AlN, Y–Zn defect pair (Y_Al–Zn_Al), charge 0, spin 1/2, about Cs symmetry, nucleus: Al with 4 N at 1.85 to 1.91 Å, 3.38 Å from the atom with the most spin, mean of 2 alike by r2SCAN on HSE06 geometries → integrated spin magnetization in the atom's Voronoi volume -0.001 electrons
o-HfO2 (#29), Al–N defect pair (Al_Hf–N_O), charge +3, spin 1/2, on the O site with 3 Hf at a mean 2.10 Å, about C1 symmetry, nucleus: Hf with 7 O at 2.06 to 2.29 Å, 3.08 Å from the atom with the most spin by DD-PBE0 on HSE06 geometries (remark: the electron may be partly the host's own) → integrated spin magnetization in the atom's Voronoi volume 0.010 electrons
3C-SiC, Fe dopant on a Si site (Fe_Si), 3C polytype, charge +2, spin 1, about Td symmetry, nucleus: Fe with 4 C at 1.91 Å, part of the defect and with the most spin by PBEsol on HSE06 geometries (remark: may be spin-contaminated) → integrated spin magnetization in the atom's Voronoi volume 1.703 electrons
monoclinic Ga2O3, Hf–Li defect pair (Hf_Ga–Li_Ga), charge +1, spin 1, on the Ga site with 4 O at a mean 1.84 Å and the Ga site with 6 O at a mean 2.00 Å, about C1 symmetry, nucleus: Hf with 6 O at 2.02 to 2.15 Å, part of the defect, 4.85 Å from the atom with the most spin by DD-PBE0 on HSE06 geometries → integrated spin magnetization in the atom's Voronoi volume 0.000 electrons
bixbyite In2O3, Hf–O defect pair (Hf_In–O_i), charge 0, spin 1/2, on the In site with 6 O at a mean 2.19 Å, about C1 symmetry, nucleus: In with 6 O at 2.12 to 2.27 Å, 2.58 Å from the atom with the most spin by PBEsol on HSE06 geometries (remark: this charge is never the stable one) → integrated spin magnetization in the atom's Voronoi volume 0.005 electrons
GaN, Rh interstitial (Rh_i), charge +1, spin 1, about C3v symmetry, nucleus: Rh with 6 N at 2.22 to 2.43 Å and 6 Ga at 2.29 to 2.61 Å, part of the defect and with the most spin by PBEsol on HSE06 geometries → integrated spin magnetization in the atom's Voronoi volume 1.240 electrons
hafnon (HfSiO4), Ti–Y defect pair (Ti_Hf–Y_Hf), charge 0, spin 1/2, about C1 symmetry, nucleus: Si with 4 O at 1.58 to 1.67 Å, 1.67 Å from the atom with the most spin by r2SCAN on HSE06 geometries → integrated spin magnetization in the atom's Voronoi volume -0.005 electrons
Si, S–Zn defect pair (S_Si–Zn_Si), charge +1, spin 1/2, about Cs symmetry, nucleus: Si with 4 Si at 2.35 to 2.36 Å, 3.81 Å from the atom with the most spin, mean of 2 alike, the lower in isotropic coupling's size of 2 such by PBEsol on HSE06 geometries (remark: probably depends on the cell's size) → integrated spin magnetization in the atom's Voronoi volume 0.013 electrons
C (#227), Si–vacancy pair (Si_C–V_C), charge +1, spin 1/2, about C2h symmetry, nucleus: C with 3 C at 1.52 to 1.54 Å and 1 Si at 1.98 Å, with the most spin, mean of 2 alike by r2SCAN on HSE06 geometries → integrated spin magnetization in the atom's Voronoi volume 0.174 electrons
ordered Hf0.5Zr0.5O2 (#7), La–Ti defect pair (La_Zr–Ti_Hf), polar orthorhombic phase, Hf and Zr in alternate (001) planes, charge 0, spin 1/2, about C1 symmetry, nucleus: Hf with 7 O at 2.01 to 2.32 Å, 2.14 Å from the atom with the most spin by PBEsol on HSE06 geometries (remark: a lower, rearranged state exists) → integrated spin magnetization in the atom's Voronoi volume 0.000 electrons
zinc blende Si0.5Ge0.5 (#216), Mn dopant on a Si site (Mn_Si), an ordered alloy, charge -1, spin 2, about Cs symmetry, nucleus: Si with 4 Ge at 2.37 to 2.41 Å, 3.95 Å from the atom with the most spin, mean of 3 alike by r2SCAN on HSE06 geometries (remark: may be spin-contaminated) → integrated spin magnetization in the atom's Voronoi volume 0.015 electrons
anatase TiO2 (I41/amd), Mn on Ti's site, charge +1, spin 2, about Cs symmetry, nucleus: Mn with 6 O at 1.84 to 1.94 Å, part of the defect and with the most spin by PBEsol on HSE06 geometries (remark: a lower, rearranged state exists; a state with opposed spins is lower; the ground state is unsure; not a gapped ground state in this method) → integrated spin magnetization in the atom's Voronoi volume 2.594 electrons
GaP, N–O defect pair (N_P–O_P), charge 0, spin 1/2, about Cs symmetry, nucleus: P with 4 Ga at 2.35 to 2.38 Å, 5.51 Å from the atom with the most spin by r2SCAN on HSE06 geometries → integrated spin magnetization in the atom's Voronoi volume 0.015 electrons
alpha-Al2O3, Pt dopant on an Al site (Pt_Al), charge +2, spin 1/2, about C1 symmetry, nucleus: Pt with 6 O at 1.90 to 1.98 Å, part of the defect and with the most spin by DD-PBE0 on HSE06 geometries → integrated spin magnetization in the atom's Voronoi volume 0.380 electrons
Ge, Ga–vacancy pair (Ga_Ge–V_Ge), at the measured lattice, charge 0, spin 1/2, about Cs symmetry, nucleus: Ge with 4 Ge at 2.45 to 2.46 Å, 4.15 Å from the atom with the most spin, mean of 2 alike by DD-PBE0 on HSE06 geometries (remark: sensitive to the k-mesh) → integrated spin magnetization in the atom's Voronoi volume 0.031 electrons
alpha-quartz SiO2 (P3221), Hf on Si's site next to interstitial Cu, charge +2, spin 1/2, about C1 symmetry, nucleus: Hf with 4 O at 1.88 to 2.02 Å, part of the defect, 2.97 Å from the atom with the most spin by HSE06 → integrated spin magnetization in the atom's Voronoi volume -0.003 electrons, integrated d spin density inside the atomic PAW sphere -0.004 electrons